Computed values

Sn–O bond cleavage in Sn(OH)₃-OSn(OH)₃ (a cluster model of SnO₂) by F⁻ in aqueous solution, plus 4 explicit H2O, etchant conc. 1 M, route beginning with attachment of the incoming group to the metal by ωB97M-V/SMD//B3LYP-D4 (remark: this method missed its lab check; the metal has fewer neighbors than in many solids, so may react far more easily than its film; the metal may hold too few waters; ωB97M-V's barriers on metals are below measured ones; forms with a further bridge, which can be much lower, were left out) => ΔG‡ component at 25 °C from the electronic energy in vacuum 20.4 kJ/mol, continuum solvation contribution to the Gibbs energy of activation at 25 °C 30.7 kJ/mol, ΔZPE term of the free-energy barrier ΔG‡ at 25 °C -2.3 kJ/mol, thermal enthalpy contribution to the Gibbs free energy of activation at 25 °C -0.3 kJ/mol, entropy term (-TΔS) of the free energy barrier at 25 °C 0.4 kJ/mol